Computed values

Calculations on BaAl<sub>4</sub> (space group I4/mmm, No. 139) with GGA-PBEsol yield a lattice constant a of 4.519 angstrom, a unit-cell edge length c of 11.22 angstrom, a D<sub>calc</sub> of 3.554 g cm⁻³, a mean NN distance of 2.834 angstrom and a minimum interatomic distance of 2.656 angstrom. Experiment gives it a = 4.54, c = 11.16 Å (body-centred tetragonal) and a density of 3.54 g/cm³ (X-ray density).